Computed values

With GGA-PBE, we obtain for a (001)-oriented surface of baddeleyite-type HfO2 (5.2 Å thick film) (remark: doubtful: it includes the strain energy of another functional's geometry) a surface energy of 1.33 J/m². Calculations on a (11-20)-oriented surface of AlB2-type NbB2 in P6/mmm, No. 191 (9.3 Å thick film) with LDA (remark: doubtful: it includes the strain energy of another functional's geometry) yield a surface energy of 3.19 J/m². With SevenNet-0 (machine-learned potential), we obtain for a (010)-oriented surface of PtPdSi2 in Pmc21, No. 26 (12.2 Å thick film) a surface energy of 1.27 J/m². With PET-OMat-S (machine-learned potential), we obtain for a (11-20)-oriented surface of CoNiAs2 in P-3m1, No. 164 (5.4 Å thick film) a surface energy of 1.10 J/m². Calculations on a (11-20)-oriented surface of Sn4GeSeTe4 in R3m, No. 160 (8.8 Å thick film) with PET-OMAD-S (machine-learned potential) yield a surface energy of 0.28 J/m². Calculations on the (001) surface of beta-MoB in Cmcm (7.7 Å film) with GGA-PBE (remark: doubtful: it includes the strain energy of another functional's geometry) yield a surface energy of 3.46 J/m². With PET-MAD-S 1.6 (machine-learned potential), we obtain for a (10-10)-oriented surface of ZnO (5.7 Å thick film) a surface energy of 1.03 J/m². With GGA-PBEsol, we obtain for a (11-20)-oriented surface of InGaSb2 in P3m1, No. 156 (6.7 Å thick film) a surface energy of 0.43 J/m². With MACE-MPA-0 (machine-learned potential), we obtain for a (0001)-oriented surface of 4H-Ag in P63/mmc, No. 194 (7.2 Å thick film) a surface energy of 0.70 J/m². Experiment gives Ag (Fm-3m) a mean surface energy of 1.14 J/m² (crystal-vapour). With GGA-PBEsol, we obtain for a (100)-oriented surface of PrNi2B2C in I4/mmm, No. 139 (7.2 Å thick film) a surface energy of 2.18 J/m². With EAM (force field), we obtain for a (101)-oriented surface of Cu2Al3 in I4/mmm, No. 139 (8.2 Å thick film) a surface energy of 1.39 J/m². With r²SCAN, we obtain for a (11-20)-oriented surface of CuPt-ordered In2AsSb (8.9 Å thick film) a surface energy of 0.45 J/m².